Computed values

formula & symmetry & case & theory & remark & result \\
\hline
Cu4Bi4S9 & Pnma & missing S atom (V_S), 4c site (0.19, 0.25, 0.25) & HSE06 & further charges may be stable & transition level above valence band (0/-2) 1.03 eV; transition level below conduction band (0/-2) 0.51 eV \\
Sn0.625Rh0.375S & Pnma & randomly substituted solid solution & r²SCAN+rVV10 & - & mixing energy 45.9 meV/atom; interaction parameter 0.392 eV per shared site; net spin moment 0.01 μB/atom; density 5.99 g/cm³; volume above Vegard's law -4.7 % \\
fct PtCo & - & Mn in dilute solid solution & r2SCAN & it replaces Co; with a chemical potential of -0.1 eV for the replaced atom & heat of solution from its element -1.16 eV \\
Ag2GaAlTe4 & I-4 & (110) surface, ending in Te over AgGa, from the bulk band edges & r²SCAN+rVV10 & - & ionization energy 5.23 eV \\
C28H20Br2HgN8O2 & P-1 & F on the O site (F_O), at the chemical potentials of the host's decomposition phases & r²SCAN+rVV10 with HSE06 band edges & further charges may be stable & formation energy with Fermi level in mid gap 2.01 eV \\
CdHg2Te2Se & Cmc21 & missing Te atom (V_Te), at the allowed chemical potentials that minimize its formation energy & r²SCAN+rVV10 with HSE06 band edges & further charges may be stable & formation energy with Fermi level at valence band top (charge +2) 0.53 eV; formation energy with Fermi level at valence band top (charge 0) 1.14 eV \\
ZnCN2 (zinc carbodiimide) & I-42d & missing N atom (V_N) & r²SCAN with HSE06 band edges & - & transition level above valence band (+1/0) 3.15 eV; transition level below conduction band (+1/0) 1.75 eV; transition level above valence band (0/-1) 3.31 eV; transition level below conduction band (0/-1) 1.59 eV; transition level above valence band (-1/-2) 4.75 eV; transition level below conduction band (-1/-2) 0.15 eV \\
wurtz-stannite CdCu2SiS4 & - & (010) surface plane, 2 S termination above 2 Cu & r2SCAN & - & surface energy 0.24 J/m2 \\
Co2Mn0.5Zr0.5Sn & Fm-3m & random alloy & r2SCAN & - & mean nearest neighbour distances (Co–Mn) 2.63 Å; mean nearest neighbour distances (Co–Zr) 2.67 Å \\
Cs3B12H12Cl & R-3m & (10-11) surface plane, half a layer of Cs2Cl termination above H, from the bulk band edges & HSE06 & - & electron affinity 0.02 eV \\
NH4CsF2 & Pnma & interstitial Cs, in equilibrium with the phases into which the crystal would decompose & r²SCAN with HSE06 band edges & - & formation energy with Fermi level in mid gap 1.01 eV \\
Ni7Co2 & P-31m & (10-11) surface plane, half a layer of Ni termination above CoNi2 & r2SCAN & - & tensile surface stress averaged over directions 2.0 N/m \\
HfLiRbS3 & Cmcm & missing Hf atom (V_Hf), at the allowed chemical potentials that minimize its formation energy & r²SCAN with HSE06 band edges & further charges may be stable & formation energy with Fermi level in mid gap 2.27 eV \\
V3Mg2O8 & C2/m & - & r²SCAN+U & - & net magnetic moment 0.00 μB/atom \\
MoTe2 & P21/m & - & r²SCAN+rVV10 & - & layer thickness between outermost nuclei 4.10 Å; layer spacing in the crystal 7.08 Å; shortest contact between layers 3.99 Å \\
Cu4TlS3 & P4/mmm & - & r2SCAN & - & states at Fermi level with spin-orbit coupling 0.46 per eV per atom \\